Q: What does r²SCAN0 give for Rb5CuBiSb [#160] (remark: doubtful: it includes the strain energy of another functional's geometry)?
A: The mixing energy relative to Rb5CuSb2 and Rb5CuBi2 in the R-3m structure is 0.475 meV/atom.